Simulation summary

Hg2PoTe (space group No. 123), As substitutional on Po (AsPo), site fraction 1/8
functional: optB88-vdW
mean density of states in a window of roughly ±0.4 eV centred on EF: 0.583 states/eV per atom